Q: What does DFT-r2SCAN give for CaIr$_2$GaAs (P4/nmm)?
A: The size of the Ga NMR quadrupolar coupling C$_Q$ is 13.0 MHz, the highest nuclear quadrupole resonance frequency of gallium is 6.49 MHz, the EFG V$_{zz}$ (As) is -7.28 ×10²¹ V/m², the quadrupole asymmetry parameter for arsenic is 0.00, the size of the As NMR quadrupolar coupling C$_Q$ is 54.7 MHz and the highest nuclear quadrupole resonance frequency of arsenic is 27.4 MHz.

Q: What does DFT-r2SCAN give for MgHfZr$_2$N (P4/mmm)?
A: The size of the Hf NMR quadrupolar coupling C$_Q$ is 3437 MHz, the highest nuclear quadrupole resonance frequency of hafnium is 736 MHz, the EFG V$_{zz}$ (Zr) is -13.0 ×10²¹ V/m², the quadrupole asymmetry parameter for zirconium is 0.05, the size of the Zr NMR quadrupolar coupling C$_Q$ is 55.3 MHz and the highest nuclear quadrupole resonance frequency of zirconium is 16.6 MHz.

Q: What does r2SCAN+rVV10 give for HfGeSe4 (Cmc21)?
A: The size of the Ge NMR quadrupolar coupling C$_Q$ is 65.3 MHz and the highest nuclear quadrupole resonance frequency of germanium is 10.9 MHz.

Task: estimate the DFT-r2SCAN result for MgMnAu$_2$ (P4/mmm).
Answer: size of the Mn NMR quadrupolar coupling C$_Q$ 5.47 MHz and highest nuclear quadrupole resonance frequency of manganese 1.64 MHz

Q: What does DFT-r2SCAN give for LaTiTaO6 (C2)?
A: The size of the Ta NMR quadrupolar coupling C$_Q$ is 872 MHz and the highest nuclear quadrupole resonance frequency of tantalum is 173 MHz.

Q: What does DFT-r2SCAN give for BiGeTeO$_6$ (P-31c)?
A: The size of the O NMR quadrupolar coupling C$_Q$ is 6.09 MHz and the highest nuclear quadrupole resonance frequency of oxygen is 1.78 MHz.

Q: What does DFT-r2SCAN give for SrNiGe (Pnma)?
A: The size of the Ni NMR quadrupolar coupling C$_Q$ is 11.4 MHz, the highest nuclear quadrupole resonance frequency of nickel is 6.00 MHz, the EFG V$_{zz}$ (Ge) is -11.6 ×10²¹ V/m², the quadrupole asymmetry parameter for germanium is 0.87, the size of the Ge NMR quadrupolar coupling C$_Q$ is 54.8 MHz and the highest nuclear quadrupole resonance frequency of germanium is 8.55 MHz.

Task: estimate the DFT-r2SCAN result for Hf$_2$Ti$_2$N$_3$ (C2/m).
Answer: size of the Ti NMR quadrupolar coupling C$_Q$ 18.7 MHz and highest nuclear quadrupole resonance frequency of titanium 3.90 MHz

Q: What does DFT-r2SCAN give for NaAsTeO6 (P-31c)?
A: The size of the O NMR quadrupolar coupling C$_Q$ is 7.34 MHz and the highest nuclear quadrupole resonance frequency of oxygen is 1.95 MHz.

Task: estimate the r2SCAN+rVV10 result for RbKSiTeS$_2$ (C2/m).
Answer: size of the K NMR quadrupolar coupling C$_Q$ 1.53 MHz, highest nuclear quadrupole resonance frequency of potassium 0.809 MHz, EFG V$_{zz}$ (Si) -3.13 ×10²¹ V/m², quadrupole asymmetry parameter for silicon 0.66, EFG V$_{zz}$ (Te) 51.0 ×10²¹ V/m² and quadrupole asymmetry parameter for tellurium 0.10

Task: estimate the DFT-r2SCAN result for Rb2CoAgH6 (P-3m1).
Answer: size of the H NMR quadrupolar coupling C$_Q$ 0.066 MHz and highest nuclear quadrupole resonance frequency of hydrogen 0.051 MHz

Task: estimate the DFT-r2SCAN result for BaSrNb$_2$O$_6$ (P4/mmm).
Answer: size of the Sr NMR quadrupolar coupling C$_Q$ 2.18 MHz, highest nuclear quadrupole resonance frequency of strontium 0.364 MHz, EFG V$_{zz}$ (Nb) -0.37 ×10²¹ V/m², quadrupole asymmetry parameter for niobium 0.00, size of the Nb NMR quadrupolar coupling C$_Q$ 2.90 MHz and highest nuclear quadrupole resonance frequency of niobium 0.483 MHz

Task: estimate the r2SCAN+U result for K$_2$MnCl$_4$F$_2$ (C2/m).
Answer: size of the Mn NMR quadrupolar coupling C$_Q$ 38.2 MHz, highest nuclear quadrupole resonance frequency of manganese 11.5 MHz, EFG V$_{zz}$ (Cl) 18.5 ×10²¹ V/m², quadrupole asymmetry parameter for chlorine 0.03, size of the Cl NMR quadrupolar coupling C$_Q$ 36.5 MHz and highest nuclear quadrupole resonance frequency of chlorine 18.3 MHz

Q: What does DFT-r2SCAN give for HfTa$_2$Nb (Immm)?
A: The size of the Ta NMR quadrupolar coupling C$_Q$ is 745 MHz, the highest nuclear quadrupole resonance frequency of tantalum is 156 MHz, the EFG V$_{zz}$ (Nb) is 2.59 ×10²¹ V/m², the quadrupole asymmetry parameter for niobium is 0.57, the size of the Nb NMR quadrupolar coupling C$_Q$ is 20.1 MHz and the highest nuclear quadrupole resonance frequency of niobium is 3.25 MHz.

Task: estimate the DFT-r2SCAN result for HfPdCuAl (P-6m2).
Answer: size of the Cu NMR quadrupolar coupling C$_Q$ 3.11 MHz, highest nuclear quadrupole resonance frequency of copper 1.56 MHz, EFG V$_{zz}$ (Al) 3.67 ×10²¹ V/m², quadrupole asymmetry parameter for aluminum 0.00, size of the Al NMR quadrupolar coupling C$_Q$ 13.0 MHz and highest nuclear quadrupole resonance frequency of aluminum 3.91 MHz

Task: estimate the DFT-r2SCAN result for Ca$_2$MnTcN$_4$ (Pmmn).
Answer: size of the Mn NMR quadrupolar coupling C$_Q$ 15.4 MHz, highest nuclear quadrupole resonance frequency of manganese 4.57 MHz, EFG V$_{zz}$ (Tc) 3.66 ×10²¹ V/m², quadrupole asymmetry parameter for technetium 0.02, size of the Tc NMR quadrupolar coupling C$_Q$ 11.4 MHz and highest nuclear quadrupole resonance frequency of technetium 1.90 MHz